{"compound": "Pb4Sn2S2TeSe3", "space_group": "C2, no. 5", "method": "HSE12", "volume [Å³ per atom]": 28.9}